DFT results

[r²SCAN, from the optical spectrum] MnFeAl2 (Pmmm): Drude plasma frequency = 3.31 eV
[r²SCAN, from the optical spectrum] Li2InAl (Pmma): Drude plasma frequency = 2.51 eV
[r²SCAN, from the optical spectrum] Mo3O7F2 (Ama2): Drude plasma frequency = 3.58 eV
[r²SCAN+rVV10, from the optical spectrum] K2HfTe2Cl (P-3m1): Drude plasma frequency = 2.69 eV
[r²SCAN+rVV10, from the optical spectrum] NaInBi (P4/nmm): Drude plasma frequency = 4.56 eV
[r²SCAN, from the optical spectrum] Y2NBr2 (P-3m1): Drude plasma frequency = 3.10 eV
[r²SCAN+rVV10, from the optical spectrum] Na3C4S (P3m1): Drude plasma frequency = 2.76 eV
[r²SCAN, from the optical spectrum] Ca2LaIr intermetallic (Pnma): Drude plasma frequency = 1.76 eV
[r²SCAN, from the optical spectrum] calcium copper selenide (CaCu3Se3) (P6_3/mmc): Drude plasma frequency = 2.61 eV
[r²SCAN, from the optical spectrum] Mg4Pd3Cu (Im-3m): Drude plasma frequency = 6.61 eV
[r²SCAN, from the optical spectrum] Ba2Pd intermetallic (I4_1/amd): Drude plasma frequency = 2.09 eV
[r²SCAN, from the optical spectrum] calcium manganese germanide (Ca4MnGe) (P4/nmm): Drude plasma frequency = 1.71 eV
[r²SCAN, from the optical spectrum] calcium thulium sulfide (Ca2Tm5S8) (I4/mmm): Drude plasma frequency = 4.28 eV
[r²SCAN, from the optical spectrum] magnesium aluminum titanium nitride (Mg2AlTi9N12) (P2/m): Drude plasma frequency = 4.21 eV
[r²SCAN, from the optical spectrum] sodium barium telluride (Na5Ba2Te2) (P4/nmm), wavelength: 800, thickness: 10: Drude plasma frequency = 2.84 eV
[r²SCAN, from the optical spectrum] Ba5Pd6 intermetallic (Cmmm): Drude plasma frequency = 1.72 eV